| Crystal | Space group | Case | Theory | Calculated energy band gap [eV] |
|---|---|---|---|---|
| Ti<sub>2</sub>TaNi | P4/mmm, No. 123 | constrained to the Ti<sub>2</sub>MoNi lattice | OFR2 | 0.00 |